Simulation summary

r2SCAN+rVV10 run on AgSbBr4 (P2/c) finished: mass density = 4.96 g/cc, energy above the lowest-energy combination of other phases = 12 meV per atom, E_coh per atom = 2.54 eV/atom
DFT (r2SCAN) run on La1 O12 Sc4 Y3 (No. 6) finished: mass density = 5.15 g/cc, energy above the lowest-energy combination of other phases = 20 meV per atom, E_coh per atom = 7.16 eV/atom
r2SCAN+rVV10 run on MgCl2·2H2O (C2/m) finished: mass density = 1.99 g/cc, energy above the lowest-energy combination of other phases = -5 meV per atom, E_coh per atom = 3.68 eV/atom
DFT (r2SCAN) run on Ba3 Bi1 Na1 O6 (No. 167) finished: mass density = 6.45 g/cc, energy above the lowest-energy combination of other phases = -104 meV per atom, E_coh per atom = 4.70 eV/atom